First-principles data

hexagonal IrB (P63/mmc, no. 194), neutral V_Ir center, 32-atom cell, Ir-rich / SevenNet-l3i5 (machine-learned potential) (remark: doubtful: it relaxed to a cell whose proportions differ from the given one's by over 8%) / formation energy E_f: -0.82 eV
trigonal TiSn2Pt2Se10 (P3m1, no. 156), neutral Li_i center, 45-atom cell, from the pure elements / rVV10 / formation energy E_f: -1.57 eV
rhombohedral Mg5Ni3O8 (R-3m, no. 166), neutral V_O center (next to 4 Mg and 2 Ni), 32-atom cell, from the pure elements / BEEF-vdW (remark: doubtful: it includes the strain energy of another functional's geometry) / formation energy E_f: 4.94 eV
tetragonal MgSc3Pd12 (P4/mmm, no. 123), neutral V_Pd center (site 5 of 5), 32-atom cell, from the pure elements / PET-OMat-S (machine-learned potential) / formation energy E_f: 1.36 eV
YSc2RhAl3Si2 (Amm2), neutral Y-on-Al antisite (site 2 of 2), 36-atom cell, from the pure elements / r2SCAN meta-GGA / formation energy E_f: 2.19 eV
Al7PSb6 (I-4m2), neutral P-on-Al antisite (site 1 of 4), 28-atom cell, from the pure elements / DFT-LDA (remark: doubtful: it includes the strain energy of another functional's geometry) / formation energy E_f: 1.78 eV
graţianite (MnBi2S4), neutral S_Mn center (site 1 of 2), 28-atom cell, from the pure elements / DFT (PBEsol) (remark: not the ground state) / formation energy E_f: 1.88 eV
tetragonal NaBiTi2O6 (P4mm, no. 99), neutral Bi_i center, 30-atom cell, from the pure elements / SevenNet-0 (machine-learned potential) / formation energy E_f: 4.79 eV